tetragonal dihydrogen monoxide (H2O) (P4_2nm, no. 102) was studied in LDA, where its ΔE (vs. C2221 phase) equals 28.41 meV per atom. alpha-cristobalite SiO2 (P41212) was studied in PBE+D3(BJ) (remark: doubtful: it includes the strain energy of another functional's geometry), where its ΔE (vs. C2221 phase) equals -4.28 meV per atom. cubic BaTiO3 (Pm-3m) was studied in rigid-ion Morse (force field) (remark: doubtful), where its ΔE (vs. C2221 phase) equals -29.95 meV per atom. orthorhombic Y3TaO7 (Cmcm, no. 63) was studied in PBEsol, where its ΔE (vs. C2221 phase) equals 2.74 meV per atom. Within MACE-MPA-0 (machine-learned potential), tetragonal gallium(III) phosphate (GaPO4) (I-4, no. 82) is found to have a ΔE (vs. C2221 phase) of -4.99 meV per atom.